Simulation summary

Nb6PdGa (Pm-3, No. 200) | LAK | density of states N(E) averaged over approximately EF ± 0.2 eV: 1.415 states/eV per atom